Simulation summary

1. tetragonal W2Co (1 0 1) in I4/mcm, 9.2 Å thick: PBEsol γ_surf 3.7 J m⁻²